Formula; Symmetry; Functional; Density [g/cm3]; Decomposition energy (negative if stable) [meV atom⁻¹]; Cohesive energy (E_coh) [eV atom⁻¹]; Density of states at the Fermi level [per eV per atom]
KWO3; Pm-3m; r²SCAN+rVV10; 7.50; -23; 5.96; 0.19
Hf5Si3N; P63/mcm; DFT (r2SCAN); 11.30; -15; 6.72; 0.30
Ta2V3Si; P63/mmc; DFT (r2SCAN); 10.32; 36; 6.14; 0.90
Ti5C4O2; C2/m; DFT (r2SCAN); 4.50; 153; 6.91; 0.08